First-principles data

When Si2H6* on NbSi2(10-12) (Si-terminated) with 9.1 Cl per nm² pre-adsorbed (cell cross-section 1.53 nm^2) is calculated with rev-vdW-DF2 (remark: the surface itself rearranges; the layer rearranges into a lower form than its reference; an adsorbed state may be short-lived; it may split as it lands; the layer has a lower arrangement that the search missed; the search may have missed a lower arrangement of the layer; may include a further rebuilding of the surface), the net Bader charge on the adsorbate is 0.02 e, the work function change on adsorption is -0.02 eV and the highest harmonic wavenumber of the adsorbate is 2163 cm-1.

When the band of the torsion of CH3 bonded to C (2 modes per cell) at the reacting site before the step O-H* + O-SiH2(NHtBu)* → (O)2SiH2* + tBuNH2 (earlier: SiH2(NHtBu)2 binds at O-H and loses NHtBu as tBuNH2) on amorphous InGaZnO4 with a surface OH density of 6.9 nm⁻² (supercell cross-section 1.2 nm²) is calculated with r2SCAN+rVV10 (remark: such values missed their lab check in r2SCAN+rVV10; one small patch, and a learned potential made the glass), the harmonic wavenumber of the band's lowest mode is 304 cm-1 and the harmonic wavenumber of the band's highest mode is 314 cm-1.

We ran r2SCAN ΔSCF on r2SCAN+rVV10 geometries on an O atom (bonded to H and C, and to Zr of the surface; donating an H bond to O) of intact adsorbed CF3COOH on (-111)-oriented monoclinic ZrO2 after surface hydroxylation (4.5 × 10¹⁴ OH/cm² in bridging sites) (surface coverage 0.75 nm⁻²) (remark: not checked against measurements; at best metastable, as a reacted form is lower; a bond of the surface opens) and found that its core-level O 1s binding-energy shift (relative to O bonded to H and C in gaseous CF3COOH) is -4.06 eV, its initial-state part of the O 1s shift (relative to O bonded to H and C in gaseous CF3COOH) is -1.97 eV and its final-state (screening) part of the O 1s shift (relative to O bonded to H and C in gaseous CF3COOH) is -2.09 eV.

When the recoil ejection of Hf from the surface of S-substituted reconstructed clean monoclinic HfO2(001), with 2.8 S per nm² on O sites (kick along the outward normal to the Hf atom, which has 4 Hf-O and 2 Hf-S bonds to the surface and lies 1.16 Å below the highest atom, 1.06 nm² cell at 0 K, one trajectory after a recoil of 16.98 eV, the departing fragment being the kicked atoms with any ligands that hung on them, less any that have broken away) is calculated with r2SCAN molecular dynamics, the rise of the departing fragment (at 117.97 fs) is 3.51 Å, the rise of the departing fragment (at 154.83 fs) is 4.01 Å, the rise of the departing fragment (at 209.59 fs) is 4.50 Å, the rise of the departing fragment (at 270.78 fs) is 5.01 Å and the rise of the departing fragment (at 321.13 fs) is 5.52 Å.

We ran HISS on an O vacancy with added 2 H near the interface of amorphous Al2O3 on ZnO(11-20) (depth in ZnO = 0.5 Å, relative to interface 1) (remark: one site in one model; the passivant doesn't stay bonded at the defect; a nearby site is lower; a lower state of another sort isn't counted; the same calculation in HSE06 missed its lab check) and found that its transition level above valence band of ZnO (+4/+2) is 1.82 eV.

When the point defect Cr_Ta in Ta2C (P-3m1, #164) (chemical potentials bounded by the elemental phases or spontaneous vacancy formation, competing compounds not considered) is calculated with r2SCAN meta-GGA (remark: not checked against measurements), the solution energy (Ta-rich, Cr from bulk Cr) is 1.67 eV and the solution energy (C-rich, Cr from bulk Cr) is 0.57 eV.

When a single Ag adatom on Ta(110) under 1.5% of biaxial compression is calculated with transition-state theory on r2SCAN+rVV10 (remark: not checked against measurements), the rate per path of hopping in the easiest direction (25 °C) is 2.6e+07 s⁻¹, the rate per path of hopping in the easiest direction (100 °C) is 2.2e+08 s⁻¹, the rate per path of hopping in the easiest direction (250 °C) is 2.5e+09 s⁻¹ and the rate per path of hopping in the easiest direction (400 °C) is 9.6e+09 s⁻¹.

When the point defect Zn_Sn in rutile SnO2 (P4_2/mnm, #136) (charge +2, spin 2, about C2v symmetry, nucleus: Zn with 4 O at 1.93 to 2.08 Å, part of the defect, 2.33 Å from the atom with the most spin) is calculated with r2SCAN on HSE06 geometries (remark: a lower, rearranged state exists), the quadrupole coupling eQVzz/h of ⁶⁷Zn is -23.2 MHz and the net spin on the atom (in its Voronoi cell) is 0.042 electrons.

We ran G0W0@ωB97X-D3(BJ)//ωB97X-D3(BJ) on gaseous SiH(NMe2)3 (name: tris(dimethylamino)silane (3DMAS)) and found that its binding energy of occupied level 7 (counted from the highest, with levels of like energy grouped) is 13.8 eV, its binding energy of occupied level 8 (counted from the highest, with levels of like energy grouped) is 14.7 eV, its binding energy of occupied level 9 (counted from the highest, with levels of like energy grouped) is 15.0 eV, its binding energy of occupied level 10 (counted from the highest, with levels of like energy grouped) is 15.4 eV, its binding energy of occupied level 11 (counted from the highest, with levels of like energy grouped) is 15.7 eV and its binding energy of occupied level 12 (counted from the highest, with levels of like energy grouped) is 16.0 eV.

When CH3CHCHC* dissociation into CH3CCHC* + H* on ScSi(010) (Sc/Si termination, c < a < b setting) is calculated with r2SCAN+rVV10//rev-vdW-DF2 (remark: the same calculation in rev-vdW-DF2 missed its lab check), the activation barrier from the adsorbed reactant is 0.83 eV.

When the reaction Rh(cod)(Cp)* → Rh(cyclo[CH2CH2CHCHCH2CHCHCH])(Cp)* + H* on Rh(211) precovered with 1.1 (Cp) per nm² (1.78 nm² cell, cod: 1,5-cyclooctadiene) is calculated with r2SCAN+rVV10//rev-vdW-DF2 (remark: the same calculation in rev-vdW-DF2 missed its lab check on clean surfaces' barriers; an adsorbate's ring lies on the surface, and has nearly left its metal; the slab's lower magnetic state isn't used), the activation barrier from the adsorbed reactant is 0.72 eV.

We ran r2SCAN on PBEsol geometries on randomly placed F atoms on Co sites in CoSi2 (Fm-3m) (5.8 per 100 lattice sites, or 17% of the Co sites) (remark: many defects may have changed form on relaxing; not fully relaxed) and found that its rough share of the projected density of states at the Fermi level (on Co) is 69 %, its rough share of the projected density of states at the Fermi level (on Si) is 29 % and its rough share of the projected density of states at the Fermi level (on F) is 2 %.

We ran HSE06 hybrid DFT on N_O-Cu_i in alpha-Al2O3 (R-3c, #167) (charge +2, spin 1, about C1 symmetry, nucleus: Al with 5 O at 1.81 to 2.03 Å, 1 N at 1.95 Å and 1 Cu at 2.26 Å, 2.26 Å from the atom with the most spin) (remark: the isotropic part lacks core polarization) and found that its isotropic ²⁷Al hyperfine coupling a is -6.87 MHz and its axial ²⁷Al hyperfine coupling b (A∥ = a + 2b) is 0.90 MHz.

We ran DFT-LDA on orthorhombic antipolar Hf0.5Zr0.5O2 (space group No. 61, Pbca) containing scandium on 9.38% and phosphorus on 9.38% of its cation sites (relaxed lattice parameters and positions (zero stress), one Hf13Zr13Sc3P3O64 SQS, no configurational averaging) (remark: not checked against measurements) and found that its shortest edge of the pseudocubic cell is 4.931 Å, its middle edge of the pseudocubic cell is 5.029 Å and its longest edge of the pseudocubic cell is 5.179 Å.

We ran PBEsol on HSE06 geometries on the point defect Os_Ga in GaAs (charge 0, spin 1/2, about C3v symmetry, nucleus: As with 4 Ga at 2.45 to 2.46 Å, 6.24 Å from the atom with the most spin, mean of 3 alike) (remark: sensitive to the k-mesh) and found that its quadrupole coupling eQVzz/h of ⁷⁵As is 8.15 MHz and its net spin on the atom (in its Voronoi cell) is 0.020 electrons.

When gaseous Zn(SiCl3)Cl (name: chloro(trichlorosilyl)zinc) is calculated with binary-encounter-Bethe (BEB) theory on G0W0 levels//ωB97X-D3(BJ) (remark: not checked against measurements), the total electron-impact ionization cross section at 12 eV is 0.226 Å², the total electron-impact ionization cross section at 15 eV is 2.48 Å², the total electron-impact ionization cross section at 20 eV is 7.02 Å², the total electron-impact ionization cross section at 30 eV is 13.0 Å², the total electron-impact ionization cross section at 50 eV is 17.8 Å² and the total electron-impact ionization cross section at 70 eV is 18.6 Å².

When a bilayer of GaSe-type Ga2SSe (S-Ga-Ga-Se from the bottom) on ZrS2 midway between AbC AbbA and AbC BccB stacking (sites lettered from the bottom, anions in capitals, strained to a common lattice) is calculated with rev-vdW-DF2 (remark: not checked against measurements), the electrostatic potential step (vacuum above minus below) is 310.0 mV.

We ran HSE06 on r2SCAN geometries on a Ga atom (bonded to 5 O at 1.86 to 2.01 Å) in a-InGaO (In:Ga = 3:1) (non-defective cell, melt-quench realization 5) (remark: such values missed their lab check; a learned potential made the glass) and found that its quadrupole coupling C_Q of ⁷¹Ga is 8.3 MHz.

When zinc blende Al0.75Sc0.25N with Zn on 8.33% of the cation sites and Zr on 8.33% of the cation sites (stress-free, one quasi-random Al28Sc12Zr4Zn4N48 cell) is calculated with r2SCAN+rVV10 (remark: not checked against measurements), the lattice constant a is 4.558 Å.

When H interstitial in amorphous In-Si-O (In:Si = 14:1) (averaged over sites) is calculated with HSE06 hybrid DFT (remark: a learned potential made the glass; not checked against measurements; leaves out levels buried in the valence band, so may be too shallow; some of its traps are shallow in r2SCAN, and may ionise in a larger cell), the filled Kohn-Sham defect level relative to the conduction band minimum (charge -1, as a hydroxyl beside two trapped electrons) is -0.56 eV.

We ran HSE06 hybrid DFT on the point defect Bi_Zn in ordered Mg0.25Zn0.75Se (P-43m, #215) (alloy with an ordered atomic arrangement) (remark: a lower state may be missing) and found that its emission width at 300 K (hole capture at charge 0) is 0.49 eV.

We ran B3LYP-D4/C-PCM on the first intermediate in the aqueous cleavage of the Ge-O bond of Ge(OGeH3)(OH)2-OGeH3 (a cluster model of GeO2) by HF with H3O⁺ (3 further explicit waters, etchant at 1 mol/L, its parts already together, associative path; at this point: adduct) and found that its Ge-O distance (bond to the leaving group) is 1.782 Å, its Ge-F distance (new bond) is 1.857 Å and its angle between the new bond and the bond to the leaving group is 92 degrees.

We ran r2SCAN+rVV10//rev-vdW-DF2 on the reaction CH* → C* + H* on Al-terminated γ-TiAl(110) precovered with 15.3 Al per nm² (cell cross-section 1.37 nm^2) (remark: not checked against measurements; the slab's lower magnetic state isn't used) and found that its reaction energy (each species adsorbed separately) is -0.29 eV.

We ran RPBE on a single Co adatom on Ru(0001) with Cr in a quarter of its top layer (remark: not checked against measurements; a lower route may have been missed; the added element's arrangement is assumed) and found that its hopping diffusion barrier in the easiest direction is 0.370 eV.

We ran r2SCAN with half a core hole on an O atom (of a hydroxyl; neighbours Ga at 1.86 Å (which has 5 O), In at 2.16 Å (5 O); H at 1.026 Å; 1.03 Å from the defect) at interstitial H (charge +1; as a hydroxyl; nearest metals In at 2.3 Å, Ga at 2.4 Å, Ga at 2.7 Å, In at 3.0 Å and In at 3.2 Å) in a-InGaO (In:Ga = 2:1) (remark: such values missed their lab check; a learned potential made the glass) and found that its shift of the onset of the O K-edge absorption (relative to the same atom without the defect) is 1.95 eV and its shift of the centroid of the O K-edge absorption (relative to the same atom without the defect) is 1.69 eV.

We ran HSE06-D3(BJ)//r2SCAN+rVV10 on the reaction H2O(g) → OH* + H* (dissociative adsorption) at facing atoms of two dimer rows (bare Si and bare Si) on clean Si(001)-2×1 (2.36 nm² cell) (remark: a state with two lone dangling bonds may have a lower, spin-polarized form; its k-points omit Γ, so the gap may be too wide) and found that its calculated gap of the thin slab with its surface states (with the products adsorbed) is 0.92 eV.

We ran RPBE on r2SCAN geometries on the point defect In_Mo in MoP (P-6m2, #187) (remark: not checked against measurements) and found that its solution energy (against bulk In and bulk Mo) is 4.16 eV.

When an O atom (bonded to 1 Ga and 2 Zn at 1.80 to 1.95 Å) in amorphous Ga-Zn oxide (Ga:Zn = 1:5) (defect-free, quenched sample 7) is calculated with r2SCAN meta-GGA (remark: such values missed their lab check; a learned potential made the glass), the quadrupole coupling C_Q of ¹⁷O is 6.11 MHz and the field-gradient asymmetry η is 0.64.

We ran r2SCAN with a full core hole on an O atom (neighbours Zn at 1.87 Å (which has 3 O), Zn at 1.98 Å (4 O), Zn at 2.04 Å (4 O), Zn at 2.07 Å (5 O); 2.93 Å from the defect) at an O vacancy (charge +2; the missing O was bonded to 2 Ga and 1 Zn; nearest metals Ga at 1.4 Å, Zn at 2.2 Å, Ga at 2.5 Å, Zn at 2.7 Å and Zn at 2.8 Å) in amorphous 2:1:3 indium-gallium-zinc oxide (broadened by 1 eV, energy scale aligned to the experimental peak of ZnO) (remark: not checked against measurements; a learned potential made the glass; includes a lasting rearrangement of the glass) and found that its peak cross-section of the O K-edge absorption (1st of 3 peaks) is 1.01 Mb, its peak cross-section of the O K-edge absorption (2nd of 3 peaks) is 1.09 Mb and its peak cross-section of the O K-edge absorption (3rd of 3 peaks) is 0.51 Mb.

When the reaction Si(SiH3)4(g) → Si(SiH3)3* + SiH3* (dissociative adsorption; Si(SiH3)3 goes to the Ge adatom and SiH3 to the Ge rest atom) at an adatom and the nearest rest atom (bare Ge and bare Ge) on clean Ge(111)-(2×2) with adatoms (periodic surface cell, 1.66 nm²) is calculated with transition-state theory on r2SCAN+rVV10 (remark: this method missed its lab check on barriers), the log10 of the rate constant of crossing the barrier in s⁻¹ (from the adsorbed state, 300 °C) is 7.1, the log10 of the rate constant of crossing the barrier in s⁻¹ (from the adsorbed state, 400 °C) is 7.7 and the log10 of the rate constant of crossing the barrier in s⁻¹ (from the adsorbed state, 500 °C) is 8.2.

We ran transition-state theory on r2SCAN+rVV10 on the ligand transfer F* + SiBr4 → Br* + SiFBr3, which hands Br to a top Hf atom (originally bonded to 6 F) on amorphous HfF4 (a-HfF4) (1.39 nm^2 surface supercell) (remark: this method missed its lab check on barriers; one site of one small amorphous model) and found that its log10 of the rate of crossing the barrier in s⁻¹ (from the gas at 1 Torr, per free site, 150 °C) is -2.8, its log10 of the rate of crossing the barrier in s⁻¹ (from the gas at 1 Torr, per free site, 250 °C) is -2.3, its log10 of the rate of crossing the barrier in s⁻¹ (from the gas at 1 Torr, per free site, 350 °C) is -2.0, its log10 of the rate constant of crossing the barrier in s⁻¹ (from the adsorbed state, 150 °C) is 2.5, its log10 of the rate constant of crossing the barrier in s⁻¹ (from the adsorbed state, 250 °C) is 4.3 and its log10 of the rate constant of crossing the barrier in s⁻¹ (from the adsorbed state, 350 °C) is 5.5.

We ran GGA-PBEsol on the band of the symmetric N-H stretch of weakly hydrogen-bonded NH2 bonded to Hf and Si (one mode per cell) at the reacting site after the step N-H* + HfCl4 → N-HfCl3* + HCl on α-cristobalite SiO2(101) with 4.9 NH2 per nm² (1.6 nm² cell) (remark: one of several forms of this termination; the product may have lower forms) and found that its mean length of the stretching bonds is 1.036 Å.